DFT results

HSE06 (partly with r2SCAN force constants) + T-matrix and Boltzmann transport gives Sb on Ga's site in beta-Ga2O3 (C2/m) (octahedral Ga site, neutral, 1e20 defects/cm³) (remark: the same calculation in r2SCAN missed its lab check) a mean phonon-defect scattering rate from the force-constant change alone (1.5 THz) of 4.6 ns⁻¹, a mean phonon-defect scattering rate from the force-constant change alone (2 THz) of 80 ns⁻¹, a mean phonon-defect scattering rate from the force-constant change alone (3 THz) of 52 ns⁻¹, a mean phonon-defect scattering rate from the force-constant change alone (4 THz) of 81 ns⁻¹ and a mean phonon-defect scattering rate from the force-constant change alone (6 THz) of 64 ns⁻¹.
HSE06 (partly with r2SCAN force constants) + T-matrix and Boltzmann transport gives Ba on Al's site in α-Al2O3 (R-3c) (charge -1, Ba relaxed off the site, no free-carrier scattering, 1e20 defects/cm³) (remark: the same calculation in r2SCAN missed its lab check on dopants that give free carriers; the defect's scattering is probably a little low) a mean phonon-defect scattering rate from the force-constant change alone (2 THz) of 0.95 ns⁻¹, a mean phonon-defect scattering rate from the force-constant change alone (3 THz) of 4.6 ns⁻¹, a mean phonon-defect scattering rate from the force-constant change alone (4 THz) of 15 ns⁻¹, a mean phonon-defect scattering rate from the force-constant change alone (6 THz) of 140 ns⁻¹, a mean phonon-defect scattering rate from the force-constant change alone (8 THz) of 210 ns⁻¹ and a mean phonon-defect scattering rate from the force-constant change alone (12 THz) of 260 ns⁻¹.
PBEsol (partly with r2SCAN force constants) + T-matrix and Boltzmann transport gives substitutional vanadium in cubic diamond (C) (charge -1, 2 unpaired electrons, no free-carrier scattering, 1e20 defects/cm³) (remark: the same calculation in r2SCAN missed its lab check on dopants that give free carriers; leaves out scattering by the defect's spin or reorientation; from a small supercell, whose images affect the defect strongly) a mean phonon-defect scattering rate from the force-constant change alone (4 THz) of 0.70 ns⁻¹, a mean phonon-defect scattering rate from the force-constant change alone (6 THz) of 4.4 ns⁻¹, a mean phonon-defect scattering rate from the force-constant change alone (8 THz) of 23 ns⁻¹, a mean phonon-defect scattering rate from the force-constant change alone (12 THz) of 240 ns⁻¹, a mean phonon-defect scattering rate from the force-constant change alone (16 THz) of 180 ns⁻¹ and a mean phonon-defect scattering rate from the force-constant change alone (24 THz) of 110 ns⁻¹.
r2SCAN + T-matrix and Boltzmann transport predicts that Pt incorporated on the Si sublattice in 3C-SiC (F-43m) (charge +2, no free-carrier scattering, 1e20 defects/cm³) (remark: this method missed its lab check on dopants that give free carriers; the defect's scattering is probably a little low) has a mean phonon-defect scattering rate from the force-constant change alone (2 THz) of 0.067 ns⁻¹, a mean phonon-defect scattering rate from the force-constant change alone (3 THz) of 0.37 ns⁻¹, a mean phonon-defect scattering rate from the force-constant change alone (4 THz) of 1.3 ns⁻¹, a mean phonon-defect scattering rate from the force-constant change alone (6 THz) of 9.8 ns⁻¹, a mean phonon-defect scattering rate from the force-constant change alone (8 THz) of 110 ns⁻¹ and a mean phonon-defect scattering rate from the force-constant change alone (12 THz) of 57 ns⁻¹.
r2SCAN + T-matrix and Boltzmann transport predicts that Hf incorporated on the Ga sublattice in ZnInGaO4 (R3m) (ordered model, charge +1, no free-carrier scattering, 1e20 defects/cm³) (remark: this method missed its lab check on dopants that give free carriers; the defect's scattering is probably a little low; the real, disordered material conducts heat much less well) has a mean phonon-defect scattering rate from the force-constant change alone (0.5 THz) of 0.0038 ns⁻¹, a mean phonon-defect scattering rate from the force-constant change alone (1 THz) of 0.060 ns⁻¹, a mean phonon-defect scattering rate from the force-constant change alone (1.5 THz) of 0.32 ns⁻¹, a mean phonon-defect scattering rate from the force-constant change alone (2 THz) of 1.1 ns⁻¹, a mean phonon-defect scattering rate from the force-constant change alone (3 THz) of 35 ns⁻¹ and a mean phonon-defect scattering rate from the force-constant change alone (4 THz) of 24 ns⁻¹.
PBEsol (partly with r2SCAN force constants) + T-matrix and Boltzmann transport gives P incorporated on the In sublattice in bixbyite In2O3 (Ia-3) (C2-symmetric In site, charge +2, no free-carrier scattering, 1e20 defects/cm³) (remark: the same calculation in r2SCAN missed its lab check on dopants that give free carriers; the defect's scattering is probably a little low) a mean phonon-defect scattering rate from the force-constant change alone (0.5 THz) of 0.38 ns⁻¹, a mean phonon-defect scattering rate from the force-constant change alone (1 THz) of 6.7 ns⁻¹, a mean phonon-defect scattering rate from the force-constant change alone (1.5 THz) of 49 ns⁻¹, a mean phonon-defect scattering rate from the force-constant change alone (2 THz) of 180 ns⁻¹, a mean phonon-defect scattering rate from the force-constant change alone (3 THz) of 170 ns⁻¹ and a mean phonon-defect scattering rate from the force-constant change alone (4 THz) of 150 ns⁻¹.
HSE06 (partly with r2SCAN force constants) + T-matrix and Boltzmann transport gives Cu incorporated on the Ge sublattice in zinc-blende GeSi (ordered model, charge -1, no free-carrier scattering, 1e20 defects/cm³) (remark: the same calculation in r2SCAN missed its lab check on dopants that give free carriers; rough, as its electronic state depends on the k-points; the real, disordered material conducts heat much less well; the force constants are rough) a mean phonon-defect scattering rate from the force-constant change alone (0.5 THz) of 0.28 ns⁻¹, a mean phonon-defect scattering rate from the force-constant change alone (1 THz) of 7.9 ns⁻¹, a mean phonon-defect scattering rate from the force-constant change alone (1.5 THz) of 140 ns⁻¹, a mean phonon-defect scattering rate from the force-constant change alone (2 THz) of 220 ns⁻¹, a mean phonon-defect scattering rate from the force-constant change alone (3 THz) of 87 ns⁻¹ and a mean phonon-defect scattering rate from the force-constant change alone (4 THz) of 73 ns⁻¹.
r2SCAN + T-matrix and Boltzmann transport predicts that an interstitial O atom in c-BN (charge +1, 1 unpaired electron, no free-carrier scattering, 1e20 defects/cm³) (remark: this method missed its lab check on dopants that give free carriers; the defect's scattering is probably a little low; leaves out scattering by the defect's spin or reorientation) has a mean phonon-defect scattering rate from the force-constant change alone (3 THz) of 0.087 ns⁻¹, a mean phonon-defect scattering rate from the force-constant change alone (4 THz) of 0.30 ns⁻¹, a mean phonon-defect scattering rate from the force-constant change alone (6 THz) of 1.8 ns⁻¹, a mean phonon-defect scattering rate from the force-constant change alone (8 THz) of 8.1 ns⁻¹, a mean phonon-defect scattering rate from the force-constant change alone (12 THz) of 83 ns⁻¹ and a mean phonon-defect scattering rate from the force-constant change alone (16 THz) of 84 ns⁻¹.
HSE06 (partly with r2SCAN force constants) + T-matrix and Boltzmann transport gives Zr incorporated on the B sublattice in cubic BAs (F-43m) (charge +1, Zr relaxed off the site, no free-carrier scattering, 1e20 defects/cm³) (remark: the same calculation in r2SCAN missed its lab check on dopants that give free carriers; from a small supercell, whose images affect the defect strongly) a mean phonon-defect scattering rate from the force-constant change alone (1.5 THz) of 0.71 ns⁻¹, a mean phonon-defect scattering rate from the force-constant change alone (2 THz) of 2.5 ns⁻¹, a mean phonon-defect scattering rate from the force-constant change alone (3 THz) of 20 ns⁻¹, a mean phonon-defect scattering rate from the force-constant change alone (4 THz) of 160 ns⁻¹, a mean phonon-defect scattering rate from the force-constant change alone (6 THz) of 93 ns⁻¹ and a mean phonon-defect scattering rate from the force-constant change alone (8 THz) of 89 ns⁻¹.
HSE06 (partly with r2SCAN force constants) + T-matrix and Boltzmann transport gives Y incorporated on the Ga sublattice in GaN (neutral, 1e20 defects/cm³) (remark: the same calculation in r2SCAN missed its lab check; from a small supercell, whose images affect the defect strongly) a mean phonon-defect scattering rate from the force-constant change alone (1 THz) of 0.17 ns⁻¹, a mean phonon-defect scattering rate from the force-constant change alone (1.5 THz) of 0.94 ns⁻¹, a mean phonon-defect scattering rate from the force-constant change alone (2 THz) of 3.6 ns⁻¹, a mean phonon-defect scattering rate from the force-constant change alone (3 THz) of 43 ns⁻¹, a mean phonon-defect scattering rate from the force-constant change alone (4 THz) of 91 ns⁻¹ and a mean phonon-defect scattering rate from the force-constant change alone (6 THz) of 23 ns⁻¹.
PBEsol (partly with r2SCAN force constants) + T-matrix and Boltzmann transport predicts that Ta incorporated on the Si sublattice in β-Si3N4 (charge +1, no free-carrier scattering, 1e20 defects/cm³) (remark: the same calculation in r2SCAN missed its lab check on dopants that give free carriers; the defect's scattering is probably a little low; this method makes the pure crystal's conductivity far too high) has a mean phonon-defect scattering rate from the force-constant change alone (2 THz) of 1.2 ns⁻¹, a mean phonon-defect scattering rate from the force-constant change alone (3 THz) of 12 ns⁻¹, a mean phonon-defect scattering rate from the force-constant change alone (4 THz) of 19 ns⁻¹, a mean phonon-defect scattering rate from the force-constant change alone (6 THz) of 100 ns⁻¹, a mean phonon-defect scattering rate from the force-constant change alone (8 THz) of 87 ns⁻¹ and a mean phonon-defect scattering rate from the force-constant change alone (12 THz) of 59 ns⁻¹.
r2SCAN + T-matrix and Boltzmann transport gives substitutional Se in Si (charge +2, no free-carrier scattering, 1e20 defects/cm³) (remark: this method missed its lab check on dopants that give free carriers) a mean phonon-defect scattering rate from the force-constant change alone (1 THz) of 0.023 ns⁻¹, a mean phonon-defect scattering rate from the force-constant change alone (1.5 THz) of 0.13 ns⁻¹, a mean phonon-defect scattering rate from the force-constant change alone (2 THz) of 0.47 ns⁻¹, a mean phonon-defect scattering rate from the force-constant change alone (3 THz) of 3.8 ns⁻¹, a mean phonon-defect scattering rate from the force-constant change alone (4 THz) of 31 ns⁻¹ and a mean phonon-defect scattering rate from the force-constant change alone (6 THz) of 22 ns⁻¹.
HSE06 (partly with r2SCAN force constants) + T-matrix and Boltzmann transport predicts that an interstitial B atom in Ge (charge +1, no free-carrier scattering, 1e20 defects/cm³) (remark: the same calculation in r2SCAN missed its lab check on dopants that give free carriers; from a small supercell, whose images affect the defect strongly) has a mean phonon-defect scattering rate from the force-constant change alone (0.5 THz) of 0.0047 ns⁻¹, a mean phonon-defect scattering rate from the force-constant change alone (1 THz) of 0.12 ns⁻¹, a mean phonon-defect scattering rate from the force-constant change alone (1.5 THz) of 1.4 ns⁻¹, a mean phonon-defect scattering rate from the force-constant change alone (2 THz) of 35 ns⁻¹, a mean phonon-defect scattering rate from the force-constant change alone (3 THz) of 100 ns⁻¹ and a mean phonon-defect scattering rate from the force-constant change alone (4 THz) of 93 ns⁻¹.
PBEsol (partly with r2SCAN force constants) + T-matrix and Boltzmann transport gives interstitial C in wurtzite AlN (P63mc) (charge -2, no free-carrier scattering, 1e20 defects/cm³) (remark: the same calculation in r2SCAN missed its lab check on dopants that give free carriers; the defect's scattering is probably a little low; from a small supercell, whose images affect the defect strongly) a mean phonon-defect scattering rate from the force-constant change alone (2 THz) of 1.8 ns⁻¹, a mean phonon-defect scattering rate from the force-constant change alone (3 THz) of 10 ns⁻¹, a mean phonon-defect scattering rate from the force-constant change alone (4 THz) of 39 ns⁻¹, a mean phonon-defect scattering rate from the force-constant change alone (6 THz) of 180 ns⁻¹, a mean phonon-defect scattering rate from the force-constant change alone (8 THz) of 140 ns⁻¹ and a mean phonon-defect scattering rate from the force-constant change alone (12 THz) of 130 ns⁻¹.
r2SCAN + T-matrix and Boltzmann transport gives Au incorporated on the Mg sublattice in MgO (charge +1, 2 unpaired electrons, no free-carrier scattering, 1e20 defects/cm³) (remark: this method missed its lab check on dopants that give free carriers; the defect's scattering is probably a little low; leaves out scattering by the defect's spin or reorientation) a mean phonon-defect scattering rate from the force-constant change alone (2 THz) of 0.15 ns⁻¹, a mean phonon-defect scattering rate from the force-constant change alone (3 THz) of 0.72 ns⁻¹, a mean phonon-defect scattering rate from the force-constant change alone (4 THz) of 2.3 ns⁻¹, a mean phonon-defect scattering rate from the force-constant change alone (6 THz) of 10 ns⁻¹, a mean phonon-defect scattering rate from the force-constant change alone (8 THz) of 40 ns⁻¹ and a mean phonon-defect scattering rate from the force-constant change alone (12 THz) of 140 ns⁻¹.
r2SCAN + T-matrix and Boltzmann transport predicts that Si incorporated on the Zn sublattice in ZnO (charge +2, no free-carrier scattering, 1e20 defects/cm³) (remark: this method missed its lab check on dopants that give free carriers; the defect's scattering is probably a little low) has a mean phonon-defect scattering rate from the force-constant change alone (1.5 THz) of 1.7 ns⁻¹, a mean phonon-defect scattering rate from the force-constant change alone (2 THz) of 5.7 ns⁻¹, a mean phonon-defect scattering rate from the force-constant change alone (3 THz) of 64 ns⁻¹ and a mean phonon-defect scattering rate from the force-constant change alone (4 THz) of 74 ns⁻¹.
HSE06 (partly with r2SCAN force constants) + T-matrix and Boltzmann transport predicts that Ru incorporated on the Ga sublattice in GaAs (charge +1, no free-carrier scattering, 1e20 defects/cm³) (remark: the same calculation in r2SCAN missed its lab check on dopants that give free carriers; the defect's scattering is probably a little low; from a small supercell, whose images affect the defect strongly) has a mean phonon-defect scattering rate from the force-constant change alone (0.5 THz) of 0.0041 ns⁻¹, a mean phonon-defect scattering rate from the force-constant change alone (1 THz) of 0.081 ns⁻¹, a mean phonon-defect scattering rate from the force-constant change alone (1.5 THz) of 0.87 ns⁻¹, a mean phonon-defect scattering rate from the force-constant change alone (2 THz) of 7.1 ns⁻¹, a mean phonon-defect scattering rate from the force-constant change alone (3 THz) of 15 ns⁻¹ and a mean phonon-defect scattering rate from the force-constant change alone (4 THz) of 3.4 ns⁻¹.
r2SCAN + T-matrix and Boltzmann transport gives an interstitial H atom in rutile SnO2 (P42/mnm) (charge +1, no free-carrier scattering, 1e20 defects/cm³) (remark: this method missed its lab check on dopants that give free carriers; the defect's scattering is probably a little low) a mean phonon-defect scattering rate from the force-constant change alone (1.5 THz) of 0.27 ns⁻¹, a mean phonon-defect scattering rate from the force-constant change alone (2 THz) of 1.0 ns⁻¹, a mean phonon-defect scattering rate from the force-constant change alone (3 THz) of 12 ns⁻¹, a mean phonon-defect scattering rate from the force-constant change alone (4 THz) of 22 ns⁻¹, a mean phonon-defect scattering rate from the force-constant change alone (6 THz) of 30 ns⁻¹ and a mean phonon-defect scattering rate from the force-constant change alone (8 THz) of 42 ns⁻¹.
r2SCAN + T-matrix and Boltzmann transport predicts that Pb incorporated on the In sublattice in InP (charge +1, no free-carrier scattering, 1e20 defects/cm³) (remark: this method missed its lab check on dopants that give free carriers; the defect's scattering is probably a little low) has a mean phonon-defect scattering rate from the force-constant change alone (0.5 THz) of 0.0026 ns⁻¹, a mean phonon-defect scattering rate from the force-constant change alone (1 THz) of 0.060 ns⁻¹, a mean phonon-defect scattering rate from the force-constant change alone (1.5 THz) of 0.89 ns⁻¹, a mean phonon-defect scattering rate from the force-constant change alone (2 THz) of 12 ns⁻¹ and a mean phonon-defect scattering rate from the force-constant change alone (3 THz) of 4.9 ns⁻¹.
HSE06 (partly with r2SCAN force constants) + T-matrix and Boltzmann transport predicts that W incorporated on the Ga sublattice in GaP (charge +1, 2 unpaired electrons, no free-carrier scattering, 1e20 defects/cm³) (remark: the same calculation in r2SCAN missed its lab check on dopants that give free carriers; the defect's scattering is probably a little low; leaves out scattering by the defect's spin or reorientation; from a small supercell, whose images affect the defect strongly) has a mean phonon-defect scattering rate from the force-constant change alone (0.5 THz) of 0.0050 ns⁻¹, a mean phonon-defect scattering rate from the force-constant change alone (1 THz) of 0.095 ns⁻¹, a mean phonon-defect scattering rate from the force-constant change alone (1.5 THz) of 0.63 ns⁻¹, a mean phonon-defect scattering rate from the force-constant change alone (2 THz) of 2.8 ns⁻¹ and a mean phonon-defect scattering rate from the force-constant change alone (3 THz) of 23 ns⁻¹.